(110)-oriented MoWSi4 surface [Cmme], t_film = 7.8 Å / rSCAN (remark: doubtful: it includes the strain energy of another functional's geometry) / surface energy 2.5 J/m2
(110)-oriented bcc niobium metal surface, t_film = 14.0 Å / PBE / surface energy 2.1 J/m2 [observed: Nb (Im-3m): mean surface energy = 2.1 J/m² (high temperature, printed temperature unit doubtful)]
(10-10)-oriented hexagonal Pd2Ge surface, t_film = 11.6 Å / PBEsol / surface energy 1.6 J/m2
gamma-TiCu [P4/nmm], (100) surface, 9.4 Å film / PET-MAD-S 1.6 (machine-learned potential) / surface energy 2.3 J/m2
InAlTe3 [R-3], (0001) surface, 19.5 Å film / PBE+D3(BJ) (remark: doubtful: it includes the strain energy of another functional's geometry) / surface energy 0.2 J/m2
(100)-oriented NbTaO5 surface [Pmn21], t_film = 9.5 Å / MACE-MPA-0 (machine-learned potential) / surface energy 0.7 J/m2
Ti [P6/mmm], (0001) surface, 6.5 Å film / PBE (remark: doubtful: it includes the strain energy of another functional's geometry) / surface energy 1.9 J/m2 [observed: Ti (P63/mmc): mean surface energy = 1.7 J/m²]
(11-20)-oriented Ga2PSb surface [R-3m], t_film = 3.7 Å / RPBE+D3 (remark: doubtful: it includes the strain energy of another functional's geometry) / surface energy 0.5 J/m2
CrSi (chromium monosilicide) [P213], (001) face, t_film = 11.4 Å / LDA (remark: doubtful) / surface energy 2.6 J/m2
YPbPS [P4/mmm], (110) surface, 5.8 Å film / PBE / surface energy 0.4 J/m2
(110)-oriented bcc vanadium metal surface, t_film = 12.7 Å / PBE / surface energy 2.4 J/m2 [observed: V (bcc, Im-3m): mean surface energy = 2.5 J/m²]
(11-20)-oriented SnNiAuIn surface [P3m1], t_film = 8.3 Å / PBE (remark: doubtful: it includes the strain energy of another functional's geometry) / surface energy 0.8 J/m2
TaNbAsP [Imm2], (100) surface, 5.0 Å film / LDA / surface energy 2.9 J/m2
(11-20)-oriented Zn5S3Se2 surface [R3m], t_film = 7.7 Å / PET-OMat-S (machine-learned potential) / surface energy 0.3 J/m2
(110)-oriented L10 CuAu surface, t_film = 10.3 Å / EAM (force field) / surface energy 1.4 J/m2
(110)-oriented SnHfS4 surface [Imma], t_film = 7.8 Å / PBE / surface energy 0.3 J/m2